DFT results

Within GFN1-xTB (tight binding), Ge$_5$Si (P31m, No. 157) is found to have a calculated E$_{LUMO}$ − E$_{HOMO}$ of 0.123 eV. Ir substituting for Pb in galena (PbS) (Fm-3m) (1 in 16) was studied in r2SCAN-L, where its calculated E$_{LUMO}$ − E$_{HOMO}$ equals 0.000 eV.